Calculations on a Ga atom (bonded to 4 O at 1.81 to 1.91 Å) in amorphous In-Ga oxide (In:Ga = 1:5) (defect-free, quenched sample 4) with r2SCAN (remark: such values missed their lab check; a learned potential made the glass) yield a ⁷¹Ga C_Q of -22.0 MHz and a quadrupolar asymmetry parameter ηQ of 0.83. Calculations on a Ga atom (bonded to 5 O; 3.97 Å from the defect) at an O vacancy holding two H (charge +2; as one H on metal and a hydroxyl; the missing O was bonded to 2 Ga and 1 Zn; nearest metals Ga at 1.8 Å, Ga at 1.9 Å, Zn at 2.6 Å, Ga at 2.9 Å and Ga at 3.7 Å) in amorphous InGaZnO_x (In/Ga/Zn molar ratio 1/4/1) with r2SCAN (remark: such values missed their lab check; a learned potential made the glass) yield a ⁷¹Ga C_Q of -22.6 MHz and a quadrupolar asymmetry parameter ηQ of 0.57. Calculations on a Ga atom (bonded to 4 O; 3.01 Å from the defect) at interstitial H (charge -1; as a hydroxyl; nearest metals Zn at 2.4 Å, Ga at 2.5 Å, Ga at 2.6 Å, Zn at 2.7 Å and Ga at 3.0 Å) in gallium zinc oxide (amorphous, 1 Ga per 1 Zn) with r2SCAN (remark: such values missed their lab check; a learned potential made the glass; metals trap two of the electrons; includes a lasting rearrangement of the glass) yield a ⁷¹Ga C_Q of -20.9 MHz and a quadrupolar asymmetry parameter ηQ of 0.74. Calculations on a Ga atom (bonded to 5 O; 2.55 Å from the defect) at interstitial H (charge -1; as a hydroxyl; nearest metals Ga at 2.6 Å, Ga at 2.6 Å, Ga at 2.8 Å, Ga at 3.4 Å and Zn at 3.4 Å) in amorphous In-Ga-Zn oxide (In:Ga:Zn = 2:3:1) with HSE06 on r²SCAN geometries (remark: such values missed their lab check; a learned potential made the glass; it may ionize in a larger cell; metals trap two of the electrons, and in HSE06 such forms are almost never as stable as charge +1) yield a ⁷¹Ga C_Q of 8.3 MHz. With HSE06 on r²SCAN geometries, we obtain for a Ga atom (bonded to 3 O and 1 H; to 4 O without the defect; 1.71 Å from the defect) at an O vacancy holding one H (charge +1; as H on metal; the missing O was bonded to 3 Ga; nearest metals Ga at 1.9 Å, Ga at 1.9 Å, Ga at 2.2 Å, Ga at 3.2 Å and Ga at 3.4 Å) in non-crystalline Ga₂O₃ (remark: such values missed their lab check; a learned potential made the glass) a ⁷¹Ga C_Q of 20.1 MHz. With HSE06 on r²SCAN geometries, we obtain for a Ga atom (bonded to 4 O at 1.84 to 1.95 Å) in gallium zinc oxide (amorphous, 2 Ga per 1 Zn) (pristine, quenched model 8) (remark: such values missed their lab check; a learned potential made the glass) a ⁷¹Ga C_Q of 16.0 MHz. Calculations on a Ga atom (bonded to 5 O; 3.26 Å from the defect) at interstitial H (charge -1; as a hydroxyl; nearest metals Ga at 2.5 Å, Ga at 2.6 Å, Ga at 2.6 Å, In at 2.8 Å and In at 2.8 Å) in amorphous InGaZnO_x (In/Ga/Zn molar ratio 3/2/1) with LAK on r²SCAN geometries (remark: such values missed their lab check; a learned potential made the glass; it may ionize in a larger cell; metals trap two of the electrons, and in HSE06 such forms are almost never as stable as charge +1; includes a lasting rearrangement of the glass) yield a ⁷¹Ga C_Q of -23.7 MHz. Calculations on a Ga atom (bonded to 4 O; 2.48 Å from the defect) at interstitial H (charge +1; as a hydroxyl; nearest metals Ga at 2.4 Å, Ga at 2.5 Å, In at 2.6 Å, Ga at 2.9 Å and In at 3.3 Å) in indium gallium oxide (amorphous, 1 In per 2 Ga) with r2SCAN (remark: such values missed their lab check; a learned potential made the glass; includes a lasting rearrangement of the glass) yield a ⁷¹Ga C_Q of 24.3 MHz and a quadrupolar asymmetry parameter ηQ of 0.50. With HSE06 on r²SCAN geometries, we obtain for a Ga atom (bonded to 4 O; 3.56 Å from the defect) at an O vacancy holding two H (charge 0; as two H on metals; the missing O was bonded to 1 Ga and 3 Zn; nearest metals Ga at 1.6 Å, Zn at 2.1 Å, Zn at 2.2 Å, Zn at 2.7 Å and Zn at 3.4 Å) in amorphous InGaZnO_x (In/Ga/Zn molar ratio 1/3/6) (remark: such values missed their lab check; a learned potential made the glass; the sign means little, as η is near 1) a ⁷¹Ga C_Q of -15.4 MHz. Calculations on a Ga atom (bonded to 4 O at 1.81 to 1.87 Å) (the 2nd highest in coupling of 3 such) in gallium zinc oxide (amorphous, 5 Ga per 1 Zn) (pristine, quenched model 5) with r2SCAN (remark: such values missed their lab check; a learned potential made the glass; the sign means little, as η is near 1) yield a ⁷¹Ga C_Q of -7.0 MHz and a quadrupolar asymmetry parameter ηQ of 0.90. Calculations on a Ga atom (bonded to 4 O; 2.84 Å from the defect) at an O vacancy holding two H (charge +2; as one H on metal and a hydroxyl; the missing O was bonded to 1 In and 2 Ga; nearest metals Ga at 1.8 Å, Ga at 2.0 Å, In at 2.6 Å, In at 3.3 Å and In at 3.3 Å) in indium gallium oxide (amorphous, 2 In per 1 Ga) with HSE06 on r²SCAN geometries (remark: such values missed their lab check; a learned potential made the glass; includes a lasting rearrangement of the glass) yield a ⁷¹Ga C_Q of 15.4 MHz. With HSE06 on r²SCAN geometries, we obtain for a Ga atom (bonded to 4 O at 1.82 to 1.93 Å) (the higher in coupling of 2 such) in amorphous InGaZnO_x (In/Ga/Zn molar ratio 1/2/1) (pristine, quenched model 7) (remark: such values missed their lab check; a learned potential made the glass) a ⁷¹Ga C_Q of 20.1 MHz.